Computed values

Task: estimate the HSE result for RaMg2Se3 [Immm, orthorhombic].
Answer: volume 27.2 Å³ per atom

Q: What does GGA-PBEsol give for SrScGa [P4/nmm]?
A: The volume is 27.7 Å³ per atom.